Calculated properties

Calculations on a surface O atom (bonded to 3 Si; 3.7 Å below the adsorbate-free surface's top heavy atom) beside intact adsorbed TaCl5 on dried amorphous SiO2, with strained, exposed Si and 1.4 free OH per nm² (coverage 0.69 per nm²) with HSE06 ΔSCF on r2SCAN+rVV10 geometries (remark: its lab check passed, but had no case like this; one small patch, and a learned potential made the glass; the surface is metastable, as it has a lower form; at best metastable, as a reacted form is lower; a bond of the surface opens) yield an O 1s binding energy (referenced to the vacuum level of the adsorbate-free surface, calibrated to one measured line) of 539.58 eV and an O 1s relative binding energy (substrate line set to zero) of 1.42 eV.